According to r²SCAN, Ba13Nb14O42 (space group P-1) has an energy of formation of -3.12 eV per atom.

At the r²SCAN level, MoTe (space group P6_3/m) shows an energy of formation of -0.28 eV per atom.

At the r²SCAN level, AlAs2GaSe4Zn4 (space group Pm) shows an energy of formation of -0.74 eV per atom.

At the r²SCAN level, Au9CuMg3Zn7 (space group Pmmm) shows an energy of formation of -0.33 eV per atom.

According to r²SCAN, As4Cs4TiZr (space group I222) has an energy of formation of -0.86 eV per atom.

At the r²SCAN level, B2FeNi (space group Pmmn) shows an energy of formation of -0.26 eV per atom.

At the r²SCAN level, Ga4Li2MgTe8 (space group P1) shows an energy of formation of -0.67 eV per atom.

According to HSE, KZn(NH2)2F (space group C2/c) has an energy of formation of -0.76 eV per atom.

At the r2SCANh level, Zn16Sn8O31Se (space group Cm) shows an energy of formation of -1.67 eV per atom.

At the LDA level, LaOs (space group P6_3/mmc) shows an energy of formation of -0.02 eV per atom.

At the r²SCAN level, Hf5Sb3 (space group I4/mcm) shows an energy of formation of -0.49 eV per atom.

According to r2SCAN+rVV10, KAlTeSe (space group Fmmm) has an energy of formation of -1.12 eV per atom.